MoCo2 (Fd-3m) | rev-vdW-DF2 | net magnetic moment: 0.35 μB/atom
Mn2AgTe4 (Fd-3m) | DFT-PBEsol | net magnetic moment: 0.91 μB/atom
CrHfF7 (P21) | PBE+U | net magnetic moment: 0.33 μB/atom
A-gadolinium oxide, (0001)-plane biaxial strain: +1%, cell clamped out of plane | DFT-PBEsol | net magnetic moment: 2.80 μB/atom
sodium chromite (C2/m, No. 12) | revPBE | net magnetic moment: 0.00 μB/atom
Heusler FeCo2In (Fm-3m), at 3 GPa | DFT-PBEsol | net magnetic moment: 1.27 μB/atom
Gd3Ag2ZnGa8 (Immm) | PBE+U | net magnetic moment: 1.55 μB/atom
SnMnAg2S4 (I-42m, No. 121), (001)-plane biaxial strain: +2%, cell clamped out of plane | revPBE | net magnetic moment: 0.62 μB/atom